Formula & Space group & Theory & Result \\
\hline
Mn2TiGe & Fm-3m & r²SCAN & absorption cross section per particle volume (C_abs/V) for a small sphere immersed in water, 400 to 700 nm 15 μm²/μm³; absorption cross section per particle volume (C_abs/V) for a small sphere immersed in water, 700 to 1350 nm 5.4 μm²/μm³ \\
Sc4Se3S2 & C2/m & r²SCAN & single-crystal elastic constant C46 -8.9 GPa \\
NbVMn2 & P4/mmm & r²SCAN & G-modulus 54.9 GPa; modulus of elasticity in tension 136 GPa; lateral contraction ratio ν 0.24; mass per unit volume 7.29 g/cm3; modulus of hydrostatic compression 85.4 GPa; universal elastic anisotropy (A_U) 0.03 \\
CsTl2MgCl5 & Immm & r²SCAN+SOC & spin splitting of the valence band 0.00 meV; valence-band spin-splitting strength α_v 0.00 eV Å; spin splitting of the conduction band 0.00 meV; spin-splitting coefficient α for conduction electrons 0.00 eV Å \\
La2Zn2Sn & P4/mbm & r²SCAN & real dielectric function ε_1(633 nm) -5.2; ε″(633 nm) 27 \\
TiFePtAl & F-43m & r²SCAN & plasma energy ħω_p 3.17 eV; rms Fermi velocity ⟨v_F²⟩^(1/2) 4.19 ×10⁵ m/s; bulk resistivity × electron mean free path 21.2 ×10⁻¹⁶ Ω m² \\
Sr3IrCu & Pmmn & r²SCAN & mean Bader charge on strontium atoms 1.18 e; mean Bader charge on iridium atoms -2.28 e; mean Bader charge on copper atoms -1.26 e \\
Ca2Pt3AgSi4 & P-4m2 & r²SCAN & Ca 3d projected DOS at the Fermi level (states/eV per Ca atom) 0.35; Pt 5d projected DOS at the Fermi level (states/eV per Pt atom) 0.26; Ag 4d projected DOS at the Fermi level (states/eV per Ag atom) 0.10; Si 3p projected DOS at the Fermi level (states/eV per Si atom) 0.44 \\
HoCd2 & P6/mmm & r²SCAN & Ho 5d projected DOS at the Fermi level (states/eV per Ho atom) 1.32; Cd 4d projected DOS at the Fermi level (states/eV per Cd atom) 0.016 \\
CaPb2As2O6 & C2/m & r²SCAN shifted to the HSE06 gap & b-axis refractive index at 589 nm 2.24; refractive index at 589 nm nearly normal to the bc plane 2.32; refractive index (589 nm, 3° from c) 2.47 \\
Cu3Zn2Al & Cmmm & r²SCAN & mean Bader charge on copper atoms -0.60 e; mean Bader charge on zinc atoms 0.15 e; mean Bader charge on aluminum atoms 1.51 e \\
C12H21BrO3 & P-1 & r²SCAN+rVV10 & Br 4p orbital occupancy per atom 5.2; barycentre of the filled part of the Br 4p band referenced to the valence band edge E_v -1.02 eV \\